crystal  symmetry  functional  slope of ln(magnetic moment) vs. ln(volume)  bulk modulus under hydrostatic loading [GPa]
Fe11 Si1 Y1  C2/m  DFT (r2SCAN)  0.75  130